Computed values

Calculations on an oxygen self-interstitial complexed with a niobium substitutional on hafnium in baddeleyite-type hafnia (charge 0, spin 1/2, about C1 symmetry, nucleus: O with 3 Hf at 2.05 to 2.10 Å, 4.4 Å from the atom with the most spin) with r²SCAN on HSE06 geometries (remark: this charge is never the stable one; the sign means little, as η is near 1) yield a C_Q(¹⁷O) of -0.71 MHz.